When W5Mo7 (C2/m) is calculated with r²SCAN, the colour CIELAB (L*) is 80, the colour CIELAB (a*) is 1, the colour CIELAB (b*) is 0.00 and the colour CIELAB (C*) is 1.